Simulation summary

| compound | space group | system | functional | remark | E_f [eV atom⁻¹] |
|---|---|---|---|---|---|
| ordered Be2Hf0.25Ti0.75 | Fmmm, orthorhombic | - | r²SCAN+SOC | - | -0.16 |
| lithium lanthanum telluride LiLaTe2 | R-3m, rhombohedral | - | HSE06 | - | -1.58 |
| yttrium copper oxide Y3CuO | P4/mbm, tetragonal | - | LDA | - | -1.37 |
| ordered Sc2P0.5As0.5Bi | Imma, orthorhombic | ordering with C2/m symmetry, 46% of pairs unlike | r²SCAN | - | -1.21 |
| palladium platinum iron telluride PdPtFeTe6 | P312, trigonal | - | MS-B86bl | doubtful: it includes the strain energy of another functional's geometry | -0.32 |
| CoPt3Fe12 | P4/mmm | - | PET-OMat-S (machine-learned potential) | - | -0.06 |
| Sn3Ge12C | P3m1, trigonal | - | BLYP | - | 0.24 |
| Ru2PdNi3GeSi2 | Ama2, orthorhombic | - | r²SCAN | - | -0.44 |
| Pd3C | P6322 | - | HSE06 | doubtful: it includes the strain energy of another functional's geometry | 0.09 |
| ordered AuCNTe0.5Se0.5 | P3m1, trigonal | - | PBEsol | - | 0.55 |
| Ti-Mn-Co compound Ti4MnCo | Cmmm, orthorhombic | - | MACE-MPA-0 (machine-learned potential) | - | -0.24 |
| Co-Ag-Cu compound Co3AgCu4 | Pmm2, orthorhombic | - | LDA | doubtful: it includes the strain energy of another functional's geometry | 0.21 |
| Mn-Co-Al compound MnCoAl | I4mm, tetragonal | - | RPA@PBEsol | doubtful: it includes the strain energy of another functional's geometry | -0.17 |
| titanium tantalum nickel silicide TiTaNiSi5 | P4/mmm, tetragonal | - | vdW-DF | doubtful: it includes the strain energy of another functional's geometry | 0.07 |
| vanadium tin oxide V2SnO6 | P-31m, trigonal | FM | TM | doubtful: it includes the strain energy of another functional's geometry | -2.20 |
| Ba4YSbSe8 | Cmmm | - | r²SCAN | - | -1.70 |